Co₂NiSiO₄ (Fmm2) by OFR2 -> largest spin moment on one atom 2.340 μB
C₁₀H₂₄Cu₂N₄O₈ (P1̄), at 0.5 GPa by SCAN+rVV10 (remark: not the ground state) -> largest spin moment on one atom 0.634 μB
LiFeHfSnO6 (R3) by TASK (remark: not the ground state) -> largest spin moment on one atom 4.264 μB
cubic perovskite TlMnF₃ by HSE06 -> largest spin moment on one atom 4.623 μB; vs expt.: ordered moment = 4.9 μB (cubic perovskite, for Mn, 4.2 K, neutron diffraction)